MACE-MPA-0 (machine-learned potential) run on Mg4GeSiO8 [F-43m, No. 216] finished: bulk modulus B = 158 GPa
WC run on Pb2ZrTaO6 [P4/mmm], -2.25% biaxial strain in the (001) plane finished: volume per atom = 13 Å³/atom
PET-OMAD-S (machine-learned potential) run on TaVCN [P31m, No. 157] finished: lowest zone-center optical phonon frequency (negative if imaginary) = 160.9 cm^-1
r²SCAN run on Ti2Nb3N5 [C2/m, No. 12], +2% axial strain in the [100] direction finished: a = 10.50 Å, lattice parameter b = 3.027 Å, length of lattice vector c = 7.488 Å, crystal density = 7.163 g cm⁻³, mean NN distance = 2.143 Å, smallest first-neighbour distance of niobium = 2.199 Å